First-principles data

When Mg4Pd2Ga3 (space group C2/m) is calculated with r²SCAN, the elastic modulus c11 is 109 GPa, the elastic modulus c12 is 57.3 GPa, the elastic modulus c13 is 40.8 GPa, the elastic modulus c22 is 159 GPa, the elastic modulus c23 is 52.4 GPa and the elastic modulus c33 is 127 GPa.

When FeTa2S6 (space group C2/m) is calculated with r2SCAN+rVV10, the average Bader charge of Fe is 0.80 e, the average Bader charge of Ta is 2.06 e and the average Bader charge of S is -0.82 e.

When Cs2MnBr2Cl4 (space group I4/mmm) is calculated with r2SCAN+U+rVV10, the hole eff. mass (ab plane) is 2.4 m_e and the hole effective mass along the c axis is 1.2 m_e.

When Cs2Nd2US6 (space group C2/m) is calculated with r2SCAN+rVV10, the occupation n_3p per S atom is 4.8 and the VBM-referenced center of mass of the occupied S 3p partial DOS is -2.59 eV.

We ran r²SCAN on Ba2Pt4AuAs3 (space group P-4m2) and found that its unscreened plasma energy of the conduction electrons is 3.91 eV, its lowest of the three principal unscreened plasma energies is 2.68 eV, its lowest volume plasmon energy Ep is 12.47 eV, its absorptance averaged over the solar spectrum in the opaque limit is 49 %, its daylight transmission at 10 nm thickness is 30 % and its hyperbolic bandwidth is 0.00 eV.

We ran r²SCAN on Ti5Nb5Mo2 (space group C2/m) and found that its occupation n_3d per Ti atom is 2.8, its occupied Ti 3d band center relative to the Fermi level is -1.30 eV, its occupation n_4d per Nb atom is 4.4, its occupied Nb 4d band center relative to the Fermi level is -1.66 eV, its occupation n_4d per Mo atom is 5.4 and its occupied Mo 4d band center relative to the Fermi level is -2.03 eV.

We ran HSE on Ba3ScAs3 (space group P2_1/c) and found that its calculated smallest direct gap is 1.97 eV and its calculated band gap including spin-orbit coupling is 1.92 eV.

When Sr3Pd2Ag4 (space group C2/m) is calculated with r²SCAN, the elastic modulus c11 is 69.0 GPa, the elastic modulus c12 is 47.6 GPa, the elastic modulus c13 is 30.4 GPa, the elastic modulus c22 is 92.2 GPa, the elastic modulus c23 is 45.7 GPa and the elastic modulus c33 is 73.2 GPa.